DFT results

Task: estimate the RPBE ΔSCF on r2SCAN+rVV10 geometries result for a Ga atom (bonded to 3 C, and to N of the surface) of intact adsorbed GaMe3 on clean c-TaN(100) with a distorted structure (coverage 0.65 × 10¹⁴ cm⁻²) (remark: not checked against measurements; the thin slab distorts; the surface is metastable, as it has a lower form; the slab is probably too thin, so it may be 0.4 eV off).
Answer: work-function-corrected Ga 2p3/2 core-level shift relative to Ga bonded to 3 C in gaseous GaMe3 (adsorbate-free surface Φ added) -2.26 eV

Task: estimate the hybrid DFT (HSE06) result for the (Al_Hf + Ta_Hf) complex in monoclinic hafnia (charge -1, spin 1/2, about C1 symmetry, nucleus: Hf with 7 O at 2.05 to 2.29 Å, 3.24 Å from the atom with the most spin) (remark: hardly checked against measurements for such a metal; the isotropic part lacks core polarization).
Answer: smallest-magnitude principal value of the ¹⁷⁷Hf hyperfine tensor -6.94 MHz, ¹⁷⁷Hf HFC principal value Aii (second largest in magnitude) -8.84 MHz and ¹⁷⁷Hf principal hyperfine coupling constant (largest in magnitude) -10.5 MHz

Q: What does PBE0-D3(BJ)//ωB97X-D3(BJ) give for the product complex of the gas-phase silylation Ni(tmeda)Cl2 + SiH4 → Ni(tmeda)(SiH3)Cl + HCl (triplet; tmeda: tetramethylethylenediamine) (remark: not checked against measurements)?
A: The enthalpy minus the summed enthalpies of the isolated reactants, all at 298 K is 94.7 kJ/mol.

Task: estimate the LAK ΔSCF on r2SCAN geometries result for the O atom (of those within 4 Å) whose 1s level changes most at an O vacancy holding two H (charge 0) in amorphous phase of In-Ga-Zn-O with 1:4:1 cation stoichiometry (remark: not checked against measurements; a learned potential made the glass; some sites include a lasting rearrangement of the glass).
Answer: mean shift in O 1s core-electron binding energy (ΔCEBE) across 8 sites, measured from the oxygen average in the defect-free film 0.12 eV, minimum ΔEB(O 1s) over 8 sites, referenced to the mean for O in the defect-free film -0.72 eV, O 1s BE shift vs. the defect-free film's O mean (highest of 8 sites) 0.88 eV and 1-standard-deviation spread of the O 1s XPS chemical shift over 8 sites 0.56 eV

Task: estimate the r2SCAN+rVV10 result for the band of the rock of CH3 bonded to N (the highest in wavenumber of 4 such; one mode per cell) at the reacting site after the step SiMe3(NMe2) → SiMe3* + NMe2* on pristine Mo(110) slab (cell area 1.1 nm²) (remark: such values missed their lab check in r2SCAN+rVV10; the product may have lower forms).
Answer: vibrational frequency in the harmonic approximation 1195 cm⁻¹ and harmonic freq. (deuterated, H → D) 1059 cm⁻¹

Task: estimate the RPBE result for a lone Au ad-atom on Ir(110) (remark: the same calculation in r2SCAN+rVV10 missed its lab check on metal adatoms).
Answer: adsorption energy relative to the free atom (negative = bound) -2.963 eV

Task: estimate the DFT (r2SCAN) result for Zr at the coincidence interface of Ir(111) with Ta-terminated WC-type TaN(0001) (one solute atom per 1.02 nm², matched at 16:13 surface cells, rotated by 13.9°, TaN strained by 2.7% and 2.7%) (remark: not checked against measurements; an idealized interface, with no sites tried inside the TaN; the host has moments that may be an artifact; the conductor would break within itself first).
Answer: free-surface segregation energy, solute on the TaN fracture surface, referenced to a substitutional site in bulk iridium (negative if bound) 1.90 eV

Q: What does HSE06 on r2SCAN geometries give for a Ga atom (bonded to 4 O; 3.88 Å from the defect) at an O vacancy (charge 0; the missing O was bonded to 3 Ga; nearest metals Ga at 1.6 Å, Ga at 1.7 Å, Ga at 2.4 Å, Zn at 3.0 Å and Zn at 3.4 Å) in a-GaZnO (Ga:Zn = 1:1) (remark: such values missed their lab check; a learned potential made the glass)?
A: The ⁷¹Ga QCC (C_Q) is 23.3 MHz.

Task: estimate the r2SCAN on r2SCAN+rVV10 geometries result for one He atom in CaMgSi2O6 in the amorphous state (guest in the most stable position of one cell, its centre 2.6 Å from the nearest atom of the empty glass, nearest guest–host pair He–O at 2.63 Å) (remark: not checked against measurements; a learned potential made the glass).
Answer: incorporation energy E_inc (free-gas reference, negative means bound) 0.15 eV

Task: estimate the r2SCAN on HSE06 geometries result for Sb on N's site in wurtzite AlN (P63mc) (charge +2, spin 1, about Cs symmetry, nucleus: Al with 3 N at 1.83 to 1.86 Å and 1 Sb at 2.48 Å, 2.48 Å from the atom with the most spin, mean of 2 alike).
Answer: quadrupole coupling constant CQ(²⁷Al) 16.0 MHz and site spin magnetisation (Voronoi-cell integration) 0.094 electrons

Task: estimate the LAK on r2SCAN geometries result for an O atom (bonded to 3 In and 1 Zn at 2.02 to 2.44 Å) in a-InZnO (In:Zn = 1:1) (pristine structure from quench run 7) (remark: such values missed their lab check; a learned potential made the glass).
Answer: ¹⁷O quadrupole coupling constant (C_Q) 2.71 MHz

Task: estimate the hybrid DFT (HSE06) result for Sn_Ga near the a-Al2O3/a-InGa3Zn2O8 interface (layer: amorphous InGa3Zn2O8, distance from interface 1: 0.7 Å, bonded atoms: 4 O) (remark: one site in one model; a metastable level; the glass itself may hold the carrier; includes a wider rearrangement of the stack; not converged with the cell's size; this method missed its lab check; includes rebonding).
Answer: vertical CTL (-1 → 0) referenced to the VBM of a-InGa3Zn2O8 0.79 eV, relaxation energy after the vertical transition from charge -1 to 0 1.49 eV and mass-weighted distortion ΔQ (0/-1) 21.7 amu^½ Å

Task: estimate the HSE06 ΔSCF on r2SCAN+rVV10 geometries result for a Si atom (bonded to 2 N and 2 C) of intact adsorbed SiMe2(NMe2)2 on bare In0.5Ga0.5As(110) surface (coverage 0.69 × 10¹⁴ cm⁻²) (remark: its lab check passed, but had no case like this; the alloy is an ordered stand-in).
Answer: Si 2p3/2 BE (vs. E_vac of the adsorbate-free surface, one-point calibration to experiment) 106.24 eV

Task: estimate the rev-vdW-DF2 result for the band of the symmetric N-C stretch of CH3 bonded to N (one mode per cell) at the reacting site after the step SiMe3(NMe2) → SiMe3* + NMe2* on bare Cu(100) (1.0 nm² cell) (remark: not checked against measurements; the product may have lower forms).
Answer: per-cell infrared absorption intensity for light polarized normal to the surface 11 km/mol

Task: estimate the r2SCAN with half a core hole result for an O atom (neighbours Zn at 1.81 Å (which has 3 O), Ga at 1.84 Å (4 O), In at 2.07 Å (4 O); 2.31 Å from the defect) at an O vacancy (charge +2; the missing O was bonded to 2 In and 2 Zn; nearest metals In at 2.4 Å, Zn at 2.4 Å, Zn at 2.5 Å, In at 2.7 Å and Ga at 3.4 Å) in low-density amorphous InGaZnO4 (5.24 g/cm³) (broadened by 1 eV, energy scale aligned to the experimental peak of ZnO) (remark: not checked against measurements; a learned potential made the glass).
Answer: O K-edge absorption cross section at the 1st of 2 peaks 1.30 Mb and O K-edge XAS intensity at the top of peak 2 of 2 (as a cross section) 0.51 Mb

Task: estimate the rev-vdW-DF2 result for AlH3(N(CH3)3) adsorbed on Al/Rh-terminated RhAl(110) precovered with 15.8 Rh per nm² (surface cell area 1.01 nm²) (remark: an adsorbed state may be short-lived; it may split as it lands).
Answer: smallest bond length between Al of the adsorbate and Rh of the surface 2.38 angstrom, smallest bond length between H of the adsorbate and Rh of the surface 1.65 angstrom, internal Al-N bond length of the adsorbate 2.01 angstrom, internal C-N bond length of the adsorbate 1.49 angstrom and maximum Al-H bond length within the adsorbate 1.90 angstrom

Q: What does PBE0-D3(BJ)//ωB97X-D3(BJ) give for an intermediate minimum on the potential energy surface for the gas-phase ligand exchange IrHF5 + AlH3 → IrH2F4 + AlH2F (S = 3/2, reacting bonds limited to Ir-F (old) and Al-F (new)) (remark: not checked against measurements; strong spin-orbit coupling is left out)?
A: The enthalpy minus the summed enthalpies of the isolated reactants, all at 298 K is -267.6 kJ/mol.

Q: What does LAK on r2SCAN geometries give for an O atom (bonded to 3 In; 3.04 Å from the defect) at an O vacancy with one H 3.1 Å away (charge -1; as H on metal; the missing O was bonded to 4 In; the metals nearest to the vacant site are In at 1.7 Å, In at 1.9 Å, In at 2.2 Å, In at 3.1 Å and In at 3.7 Å) in amorphous phase of In-Ga-Zn-O with 10:1:1 cation stoichiometry (remark: such values missed their lab check; a learned potential made the glass; it may ionize in a larger cell; metals trap two of the electrons, and in HSE06 such forms are almost never as stable as charge +1)?
A: The ¹⁷O quadrupole coupling constant (C_Q) is -3.85 MHz.

Q: What does transition-state theory on RPBE with PBEsol's prefactor give for a single Ti adatom on Rh(111) under 1.5% of biaxial compression (remark: not checked against measurements)?
A: The hopping rate per path in the easiest direction at 25 °C is 8.8e+07 s⁻¹, the hopping rate per path in the easiest direction at 100 °C is 7.2e+08 s⁻¹, the hopping rate per path in the easiest direction at 250 °C is 7.8e+09 s⁻¹ and the hopping rate per path in the easiest direction at 400 °C is 2.9e+10 s⁻¹.

Task: estimate the HSE06 on r2SCAN geometries result for an In atom (bonded to 5 O; to 6 O without the defect; 2.86 Å from the defect) at interstitial H (charge -1; as a hydroxyl; nearest metals Zn at 2.4 Å, Ga at 2.4 Å, Ga at 2.5 Å, Ga at 2.7 Å and In at 2.9 Å) in amorphous phase of In-Ga-Zn-O with 3:2:1 cation stoichiometry (remark: such values missed their lab check, which had only other elements; a learned potential made the glass; metals trap two of the electrons, and in HSE06 such forms are almost never as stable as charge +1; includes a lasting rearrangement of the glass).
Answer: ¹¹⁵In C_Q -320 MHz

Q: What does optB88-vdW//rev-vdW-DF2 give for CHOH on O/Ru(0001) at an O precoverage of 9.8 atoms/nm² (surface cell area 1.02 nm²) (remark: the same calculation in rev-vdW-DF2 missed its lab check on clean surfaces; an adsorbed state may be short-lived)?
A: The shift in adsorption energy vs. the clean surface (positive if weaker) is 0.13 eV.

Task: estimate the RPBE//r2SCAN+rVV10 result for the etch reaction 1/2 Al2O3(s) + 3 HCl(g) + N2H4(g) → AlCl3(N2H4)(g) + 1.5 H2O(g) of Al2O3 in its bulk form (R-3c) (remark: only r2SCAN+rVV10 has a lab check's verdict).
Answer: net reaction energy per atom removed -0.88 eV

Q: What does DFT (r2SCAN) give for V_O + F near the Al2O3/GaN(0001) interface (interface 2, GaN (000-1) (N face)/amorphous Al2O3, d = 1.1 Å into the Al2O3) (remark: one site in one model; a nearby site is lower; a lower state of another sort isn't counted; a lower structure may be missing; not checked against measurements)?
A: The binding energy (BE) relative to gas-phase atomic F (EF − E_VBM = 0 in GaN, positive means bound) is 6.50 eV.

Task: estimate the DFT (r2SCAN) result for bromine trapped by the titanium vacancy in Ti5Si3 (pentatitanium trisilicide) (P63/mcm, #193) (most stable of the nonequivalent Ti vacancy sites, Br with 5 Ti and 3 Si neighbors).
Answer: QTAIM atomic charge q(Br) -0.89 e and volume of the Br atom's Bader basin 21.4 Å³

Q: What does HSE06 on r2SCAN geometries give for an In atom (bonded to 5 O; to 6 O without the defect; 2.44 Å from the defect) at an O vacancy (charge 0; the missing O was bonded to 2 In and 2 Zn; nearest metals Zn at 1.6 Å, In at 1.9 Å, In at 2.4 Å, Zn at 2.6 Å and Ga at 3.3 Å) in amorphous phase of In-Ga-Zn-O with 1:1:2 cation stoichiometry (remark: such values missed their lab check, which had only other elements; a learned potential made the glass)?
A: The ¹¹⁵In C_Q is 151 MHz.

Task: estimate the transition-state theory on RPBE with PBEsol's prefactor result for a single Hf adatom at a densely packed step edge of Nb(110) (remark: the same calculation in r2SCAN+rVV10 missed its lab check on barriers; the slab's magnetism may be an artefact).
Answer: Γ_hop per path for step descent at 25 °C 2.5e-11 s⁻¹, Γ_hop per path for step descent at 100 °C 9.3e-07 s⁻¹, Γ_hop per path for step descent at 250 °C 0.15 s⁻¹ and Γ_hop per path for step descent at 400 °C 120 s⁻¹

Task: estimate the BEEF-vdW on rescaled rev-vdW-DF2 geometries result for Ag in place of one Ni atom 1.4 Å below the Al-terminated NiAl(100) surface (remark: the same calculation in rev-vdW-DF2 missed its lab check on pure metals; the clean slab may be magnetic; metastable, as a structure with a displaced host atom lies lower).
Answer: Ag_Ni defect formation energy (μ_Ag from solid Ag, μ_Ni from ferromagnetic bulk Ni) 1.69 eV

Task: estimate the ωB97M-V/SMD//B3LYP-D4 result for the aqueous cleavage of the Ge-Si bond of Ge(OH)2-Si on an edge of a ten-atom cage cut from silicon and capped with H, as on a (100) face, with Si elsewhere (a cluster model of SiGe) by HF (3 further explicit waters, etchant at 1 mol/L, a second alternative to the lowest path found, direct path with no adduct) (remark: this method missed its lab check; ωB97M-V's barriers for Ge and SiGe are far above those from measured etch rates).
Answer: activation free energy at 25 °C (largest rise from the reactants or any earlier minimum) 133.0 kJ/mol

Q: What does hybrid DFT (HSE06) give for Ir_Si in β-silicon nitride (charge -2, spin 1/2, about C1 symmetry, nucleus: N with 3 Si at 1.73 to 1.78 Å, 3.09 Å from the atom with the most spin) (remark: the ground state is unsure)?
A: The isotropic part of the nitrogen-14 hyperfine tensor is 14.2 MHz, the ¹⁴N anisotropic hyperfine constant b (A∥ = a + 2b) is 2.27 MHz, the ¹⁴N NQCC is -2.17 MHz, the quadrupole asymmetry parameter is 0.15, the site spin magnetisation (Voronoi-cell integration) is 0.057 electrons and the s-projected spin magnetization within the atom's PAW sphere is 0.005 electrons.

Task: estimate the DFT (r2SCAN) result for diffusion of the interstitial H along the Σ5 (310)[001] symmetric tilt grain boundary in L12 Al3Sc (remark: not checked against measurements).
Answer: E_seg relative to the same defect in bulk Al3Sc (negative = bound) -0.74 eV

Task: estimate the hybrid DFT (HSE06) result for C on O's site near the interface of amorphous Al2O3 on β-Ga2O3(-201) (0.8 Å into β-Ga2O3 from interface 1) (remark: one site in one model; this method missed its lab check).
Answer: (0/-1) CTL referenced to the VBM of β-Ga2O3 3.66 eV

Task: estimate the LDA on r2SCAN+rVV10 geometries result for a free-standing (101) slab of polar orthorhombic (Pca21) Hf0.5Zr0.5O2 with 8 cation layers ([001] polar axis, Hf and Zr on alternating atomic planes, HCl adsorbed on both surfaces at 1 per 37 Å² each) (remark: not checked against measurements; it may have no barrier to the lower form; sensitive to the arrangement of H; only metastable).
Answer: E_vac(P+ face) − E_vac(P− face) -1.74 eV